Simulation summary

* a-InGaZnO4 at a low density of 4.75 g/cm³, O atom (bonded to 2 In, 1 Ga and 1 Zn; 3.92 Å from the defect) at interstitial H (charge -1; as a hydroxyl; nearest metals In at 2.5 Å, Zn at 2.6 Å, In at 2.8 Å, Zn at 2.8 Å and Zn at 2.8 Å): r²SCAN (remark: such values missed their lab check; a learned potential made the glass; metals trap two of the electrons, and in HSE06 such forms are almost never as stable as charge +1; includes a lasting rearrangement of the glass) C_Q(¹⁷O) 2.61 MHz, EFG asymmetry parameter η 0.48
* α-cristobalite SiO2(101) with 4.9 single silanols per nm², cell's unreacted O-H bonds (5, held in place) around the step O-H* + Si(nPr)Cl3 → O-SiCl3* + C3H8, 1.6 nm² cell: PBEsol Born charges (remark: not checked against measurements; rough, from few k-points) total IR int. of their str. modes (before step, out-of-plane E-field) 34 km/mol
* Ge (germanium), S interstitial (S_i), in the lowest-lying minimum on its diffusion path: GGA-PBEsol (remark: the same calculation in r2SCAN missed its lab check) relaxation volume in charge state 0 22.8 Å3
* NbRh (P2/m), at the r2SCAN equilibrium geometry, lattice constants ordered b < a < c: GGA-PBEsol (remark: the lattice has imaginary phonons at 295 K in one or more functionals) average Fermi velocity 4.54 ×10⁵ m/s
* amorphous In2O3, In atom (bonded to 6 O at 2.09 to 2.31 Å), sample 3, generated by quenching, no defect introduced: r2SCAN with semicore states (remark: such values missed their lab check, which had only other elements; a learned potential made the glass) ¹¹⁵In C_Q 155 MHz
* gaseous Ta(NEtMe), name: (ethylmethylamido)tantalum: ωB97X-D3(BJ) Ta–N distance 1.930 Å
* O-deficient Sn-doped monoclinic ZrO2 (P21/c), 3.12% of cations replaced by Sn and 1.56% of O sites vacant without charge compensation, stress-free, Zr31SnO63 SQS supercell, one configuration: HSE06 on r2SCAN+rVV10 geometries (remark: not checked against measurements) calculated band gap Eg (counting any defect levels) 3.42 eV
* P_Ni substitutional defect at the coincidence interface between NiAl(110) and O-terminated SiO2(0001) (α-quartz), substitution at the most open Ni site, coverage one solute per 1.74 nm², 15 and 8 surface cells matched, relative rotation 30°, SiO2 strained 2.9% and 0.8%: r²SCAN (remark: not checked against measurements; an idealized interface, with no sites tried inside the SiO2; the partner has distorted) E_seg relative to a substitutional site in bulk NiAl (negative if bound) -2.39 eV
* P21/c HfO2 with 12.5% of the cations replaced by Bi, charge-balanced by O vacancies at 3.12% site concentration, stress-free, Hf28Bi4O62 SQS supercell, one configuration: r²SCAN (remark: not checked against measurements) average high-frequency dielectric constant ε∞ 4.69
* MeCHO adsorbed on bare θ-TaN(0001), ending in Ta, molecular adsorption, coverage 1.12 nm⁻²: rev-vdW-DF2 (remark: the same calculation in r2SCAN+rVV10 missed its lab check; the surface is metastable, as it has a lower form) adsorption energy E_ads (negative = exothermic) -2.97 eV
* the gas-phase reaction HfCpCl3 + Si(OH)(OSiH3)3 → Hf(OSi(OSiH3)3)CpCl2 + HCl, second reactant: a molecular model of a lone silanol; surface modeled: silica: transition-state theory with Eckart tunneling on ωB97M-V//ωB97X-D3(BJ) (remark: not checked against measurements; overstated, as the saddle lies below the reactants) base-10 logarithm of the limiting high-pressure rate constant k∞ in cm³ molecule⁻¹ s⁻¹ at 100 °C -16.9, base-10 logarithm of the limiting high-pressure rate constant k∞ in cm³ molecule⁻¹ s⁻¹ at 200 °C -17.1, base-10 logarithm of the limiting high-pressure rate constant k∞ in cm³ molecule⁻¹ s⁻¹ at 300 °C -17.2, base-10 logarithm of the limiting high-pressure rate constant k∞ in cm³ molecule⁻¹ s⁻¹ at 400 °C -17.3
* amorphous HfF4, reaction HfH3* + F* → Hf vacancy + HfH3F(g) at a top Hf atom (originally bonded to 6 F), surface area of 1.39 nm² per cell: ωB97M-V//r2SCAN+rVV10 (remark: not checked against measurements; includes a rearrangement of the surface; one site of one small amorphous model) etch product desorption energy 3.56 eV
* Al2O3/In0.5Ga0.5As(001) stack (cation-terminated substrate), O atom (bonded to 1 Al at 1.75 Å and 1 Ga at 1.86 Å with an angle of 111°; 0.1 Å into the amorphous Al2O3 from the interface) in a stack: PBEsol ΔSCF on HSE06 geometries (remark: atoms' shifts narrowly missed their lab check; one small model of the interface; the alloy is an ordered stand-in) ΔEB(O 1s) referenced to the average line position inside the a-Al2O3 layer -1.56 eV, O 1s binding energy shift without final-state screening, measured from the average line inside the amorphous Al2O3 -0.28 eV, total minus initial-state O 1s core-level shift (both relative to the mean line inside the amorphous Al2O3) -1.28 eV
* bare TiN(100) slab, reaction NMe3 → C3H8N* + H* (by C-H scission, on the surface's metal atoms; NMe3 = trimethylamine), A = 1.16 nm², P = 10 Pa: transition-state theory on rev-vdW-DF2//r2SCAN+rVV10 (remark: this method missed its lab check on sticking probabilities) Ea(from adsorbed state, 250 °C) in the Arrhenius rate law 1.72 eV, log10 k_fwd (k_fwd in s⁻¹, adsorbed reactant) at 250 °C -4.0, base-10 logarithm of the reverse rate coefficient in s⁻¹ at 250 °C 3.8, log10 of the reaction probability at 250 °C -12.8
* AlEt3 adsorbed on bare Mo(110), coverage 0.89 per nm², reacted: split into AlC4H10 (on Mo) and C2H5 (on Mo), 1 Al-C bond opened: r2SCAN+rVV10 (remark: this method missed its lab check; counts from the monomer, though the vapour can be largely dimers; other products may be lower) reaction energy for chemisorption from the gas, with reaction at the surface (negative = exothermic) -3.12 eV
* AlN (aluminium nitride), O dopant on a N site (O_N), charge 0, spin 1/2, about Cs symmetry, nucleus: Al with 4 N at 1.87 to 1.90 Å, 3.12 Å from the atom with the most spin, mean of 2 alike: PBEsol on HSE06 geometries (remark: this charge is never the stable one; the isotropic part lacks core polarization) ²⁷Al isotropic hyperfine coupling constant 35.1 MHz, ²⁷Al anisotropic hyperfine constant b (A∥ = a + 2b) 1.24 MHz
* one He atom on free-standing graphene with a six-atom hole (one ring): r2SCAN+rVV10 vibrational zero-point correction to the saddle-point energy for permeation, measured from the free gas 0.021 eV
* amorphous In-Ga-Zn oxide (In:Ga:Zn = 3:2:1), In atom (bonded to 5 O; 3.05 Å from the defect) at an O vacancy (charge 0; the missing O was bonded to 2 In and 1 Ga; nearest metals In at 1.7 Å, In at 1.8 Å, Ga at 2.4 Å, In at 3.0 Å and Ga at 3.4 Å): HSE06 on r2SCAN geometries (remark: such values missed their lab check, which had only other elements; a learned potential made the glass) ¹¹⁵In C_Q 244 MHz
* oxygen vacancy near the a-HfO2/a-InGaZn4O7 interface, 1.0 Å into the amorphous HfO2 from interface 1, total charge 0, reaction: the O vacancy + H2 → 2 H on its cations: RPBE (remark: one path at one site in one model; not checked against measurements) IS energy referenced to the separated reactants, neutral site and gas-phase H2 0.87 eV, ETS relative to neutral site + H2(g) 0.99 eV, final-state energy on the reaction path, measured from the unreacted neutral site and isolated H2 -0.34 eV
* the reaction CH3C(CH2)(O)C(CH)CH2* → CH3C(CH)(O)C(CH)CH2* + H* on Ru(10-11): harmonic transition-state theory on optB88-vdW//rev-vdW-DF2 (remark: the same calculation in rev-vdW-DF2 missed its lab check on barriers) log10 kf(200 °C) in s⁻¹ 6.9, log10 kf(300 °C) in s⁻¹ 8.0, log10 kf(400 °C) in s⁻¹ 8.8, log10 of the reverse reaction rate per site in s⁻¹ at unit coverages and 300 °C 7.8
* pair of neutral Al and Sr atoms in vacuum, unrestricted formalism, lowest electronic state obtained: scalar-relativistic r2SCAN Nα − Nβ at R = 0.2 Å 1, Nα − Nβ at R = 0.25 Å 1, Nα − Nβ at R = 0.3 Å 3, Nα − Nβ at R = 0.35 Å 3, Nα − Nβ at R = 0.4 Å 1, Nα − Nβ at R = 0.45 Å 1
* gaseous GaMe(NH3), name: ammine(methyl)gallium: ωB97X-D3(BJ) Ga–C distance 2.056 Å, Ga–N distance 2.510 Å, θ(C–Ga–N) 84 °
* vanadium on S's site in free-standing monolayer 2H-WS2: r2SCAN+rVV10+SOC (remark: such values missed their lab check) E(+/0) - E_VBM 0.11 eV, donor ionization energy (+/0) 1.61 eV, (+1/0) transition level referenced to vacuum -5.62 eV, acceptor ionization energy (0/-) 1.54 eV, E_CBM - E(0/-) 0.18 eV, (0/-1) transition level referenced to vacuum -4.19 eV
* Cu-for-Pd substitution in amorphous Pd80Si20, site-averaged: r²SCAN (remark: this method missed its lab check; a learned potential made the glass; some hops differ from the host atom's; sites were chosen for an easy hop of the host's atom) vacancy-hop activation energy relative to Pd self-diffusion (migration barrier difference minus binding energy) 0.01 eV